RhH(PF₃)₄ + CH₃CH₂I + H₂ thermal ALD of Rh on an Rh(111) substrate, reactants dosed in the order listed, doses: 10 Pa for 2 s then 100 Pa for 10 s then 100 Pa for 10 s, with 5 s purges by a mean-field microkinetic model on rev-vdW-DF2 (worse than guessing on published processes) (remark: this model missed its lab check; no growth of Rh, with solid Rh2P favoured; that may be false, as this functional puts deposition too far uphill; the precursor alone deposits more if its residues can form a compound) => net Rh loading per cycle at T = 400 °C 0.055 atoms/nm²